DFT results

Cd2FeO4 [Pbam, No. 55]
functional: r2SCAN+U
density: 7.00 g/cm³
energy above competing phases: 65 meV/atom
states at Fermi level: 0.15 per eV per atom